First-principles data

| Formula | Space group | Case | lab value | Functional | Result |
|---|---|---|---|---|---|
| antifluorite lithium telluride | - | uniaxial strain ε = +2.4% along [111] | unstrained Li2Te (antifluorite, Fm-3m): a = 6.517 Å; unstrained Li2Te (fluorite, Fm-3m): density = 3.39 g/cm³ (X-ray) | DFT-PBEsol | a 6.482 angstrom; D_calc 3.453 g/cc; mean nearest-neighbor separation 2.795 angstrom; min. Li–1NN distance 2.795 angstrom; largest Li–ligand distance in the first coordination shell 2.841 angstrom; average transverse strain -0.426 % |
| rock-salt HfN | Fm-3m | - | a = 4.51 Å (NaCl type, powder, 302 K, X-ray diffraction), density = 13.84 g/cm³ (cubic, theoretical) | DFT-PBEsol | a 4.490 angstrom; D_calc 14.12 g/cc; mean nearest-neighbor separation 2.245 angstrom |